Computed values

Formula & Space group & System & Theory & Result \\
\hline
orthorhombic Ca10PbSb5 & No. 38 & pair in the far arrangement & r2SCAN meta-GGA & lattice constant a 13.92 Å; cell length b 15.85 Å; c lattice constant 9.106 Å; minimum distance between the two lead atoms 6.961 Å \\
tetragonal Zr6C2N & No. 136 & - & r2SCAN meta-GGA & lattice constant a 5.471 Å; c lattice constant 10.12 Å; calculated density 6.421 g cm⁻³; mean nearest-neighbour distance 2.290 Å; shortest interatomic distance d_min 2.283 Å \\